Simulation summary

## germanium at the Σ3 (112)[1-10] symmetric tilt grain boundary in fcc copper, one solute per 0.63 nm² of boundary area
DFT-r2SCAN results
remark: this method missed its lab check
energy change on moving the solute from a substitutional site in bulk Cu to the most stable segregation site: -0.11 eV